Calculated properties

Q: What does harmonic transition-state theory on optB88-vdW//rev-vdW-DF2 give for Ir(cyclo[C(CH2)CHCHCHCH])(chd)* dissociation on Ir(100) (forming Ir(chd)* + cyclo[C(CH2)CHCHCHCH]*) (chd: 1,3-cyclohexadiene) (remark: the same calculation in rev-vdW-DF2 missed its lab check on barriers; the barrier may be far too high, as the path may not begin at the reactant's lowest pose)?
A: The log10 of the backward rate constant in s⁻¹ (300 °C, per site at unit coverages) is -1.3.

Task: estimate the harmonic transition-state theory on RPBE//rev-vdW-DF2 result for the surface reaction Ru(TMM)(CO)3(ads) → Ru(CO)3(ads) + TMM(ads) on Ru(0001) (tmm: trimethylenemethane) (remark: a ligand is bound by another atom than usual; DFT didn't follow the whole path).
Answer: log10 of the backward rate constant in s⁻¹ (300 °C, per site at unit coverages) -1.6